First-principles data

Crystal	Symmetry	Method	Result
In4B4P2Sb5As	Fmm2	r2SCAN	average distance from As to its 2 nearest neighbors 2.193 angstrom
Cs4AsP5	Cm	HSE06	average distance from As to its 2 nearest neighbors 2.273 angstrom; average distance from P to its 2 nearest neighbors 2.166 angstrom
K4AuCuAs2	C2/m	r2SCAN	average distance from As to its 2 nearest neighbors 2.420 angstrom
BaAs$_{2}$P	C2/m, No. 12	HSE06	average distance from As to its 2 nearest neighbors 2.372 angstrom
Fr2Sb2As	Fmmm	HSE06	average distance from As to its 2 nearest neighbors 2.577 angstrom
BaSbAsP	Cm, No. 8	HSE06	average distance from As to its 2 nearest neighbors 2.480 angstrom; average distance from Sb to its 2 nearest neighbors 2.576 angstrom